According to r2SCAN+D3(BJ)-ATM, an orthorhombic CdHg2Se2Te(110) slab in Cmc2_1 (slab thickness = 13.2 Å) has a CBM depth below vacuum of 4.60 eV.
According to r2SCAN+D3(BJ)+SOC, neutral antisite Cu on the Ga sublattice (Cu(Ga)) in tetragonal CaPtCuGa2 in I-4m2 (25 atoms per supercell) has a D(E) averaged from about 0.4 eV below to about 0.4 eV above EF of 0.453 states/eV per atom.
According to sX-LDA, rhombohedral CsAcSSe in R3m has a calculated minimum direct band gap of 3.232 eV.
At the PET-OMAD-S (machine-learned potential) level, triclinic Au2C3SeS2 in P-1 shows a Debye temperature (elastic) of 168.4 K.
According to PET-MAD-S 1.6 (machine-learned potential), tetragonal MgAu2Al in I4/mmm (remark: doubtful) has a volume per atom of 16.6 Å³/atom.
At the WC level, the (001) surface of PdAg2 in I4/mmm (5.9 Å film) shows an E_surf of 1.27 J m-2.
According to HSE, monoclinic Mg2Nb2O7 in C2/m has a calculated minimum direct band gap of 5.277 eV.
At the GGA-PBEsol level, Fe-site vanadium (next to 2 Fe and 6 Si) in trigonal Fe2Si in P-3m1 (1 out of 24) shows an a-axis length of 3.901 Å, a c of 4.791 Å, an average bond length at the dopant site (8 nearest neighbors) of 2.460 Å and a per-atom volume change ΔV/V0 of 1.224 %.
According to r²SCAN, an orthorhombic Ba3Sr2Ca(100) slab in Cmmm (slab thickness = 16.6 Å) has an E_surf of 0.36 J m-2.
According to DFT-LDA, a 2D sheet of trigonal LaGeI in P-3m1 (N = 2 layers) has a calculated band gap of 0.00 eV.
According to HSE, a rhombohedral Ru6Pt(11-20) slab in R-3m (slab thickness = 5.4 Å) has a work function of 4.76 eV.
At the GGA-PBEsol level, orthorhombic LaNi2Zn5 in Immm shows a D(E) averaged from about 0.2 eV below to about 0.2 eV above EF of 0.533 states/eV per atom, a Hill-averaged shear modulus GH of 28.40 GPa, a Young's modulus E in the Hill approximation of 77.11 GPa, a Hill-averaged Poisson ratio of 0.358, a longitudinal wave velocity of the polycrystalline aggregate of 4.093 km s⁻¹ and a transverse acoustic velocity vT in polycrystalline form of 1.926 km s⁻¹.
At the TM level, cubic Y6Al2O in Fm-3m shows a D(E) averaged from about 0.4 eV below to about 0.4 eV above EF of 0.895 states/eV per atom.
At the GGA-PBEsol level, rhombohedral Rb2K2CdP2 in R-3m (remark: without LO-TO splitting) shows a maximum zone-center phonon frequency (no LO-TO splitting) of 341 cm^-1.
According to N12, monoclinic Na2Li3SbO5 in Cm has an E_f of -1.66 eV atom⁻¹.
According to GGA-PBEsol, Se-site Ta (Ta(Se)) in monoclinic CuSeO4 in C2/c (1 out of 6) has a total spin moment per cell of 5 Bohr magnetons and a max. atomic spin moment ms of 0.606 Bohr magnetons.
According to HSE, monoclinic Sc6O5 in C2/m has a D(E) averaged from about 0.4 eV below to about 0.4 eV above EF of 0.396 states/eV per atom.
At the HSE06+D3(BJ) level, Se-site As (As(Se)) (site 1 of 2) in orthorhombic ordered GaSe0.5S0.5 in Pmn2_1 (1 out of 8) shows a calculated widest DOS gap near the Fermi level EF of 1.330 eV and a calculated occupied-unoccupied gap of 0.000 eV.
According to r²SCAN, a tetragonal YNi4As2(001) slab in P4_2/mnm (slab thickness = 5.6 Å) has a mean nearest-neighbour (NN) spacing of 2.385 Å, a film thickness (nucleus to nucleus) of 4.014 Å and a separation of the closest pair of atoms of 2.273 Å.
According to vdW-DF2, a trigonal Ca2MgAg3(10-10) slab in P-3m1 (slab thickness = 4.3 Å) (remark: doubtful) has a work function of 2.79 eV.
According to r²SCAN, orthorhombic CrRh in Cmmm has a D(E) averaged from about 0.2 eV below to about 0.2 eV above EF of 0.977 states/eV per atom and a Fermi-surface average of vF of 2.872 10⁵ m/s.
At the HSE12+SOC level, tetragonal Y2ZnAl in P4/mmm shows a D(E) averaged from about 0.2 eV below to about 0.2 eV above EF of 0.384 states/eV per atom and a Fermi-surface average of vF of 5.168 10⁵ m/s.
According to r2SCAN+D3(BJ), monoclinic ordered MoS0.5SeTe0.5 in C2/m has a calculated minimum direct band gap of 1.366 eV.
According to BEEF-vdW, the (010) surface of V5Mn6Ge in Cmmm (6.0 Å film) (remark: doubtful) has a D(E) averaged from about 0.2 eV below to about 0.2 eV above EF of 1.045 states/eV per atom and a near-EF spin polarization of -40.42 %.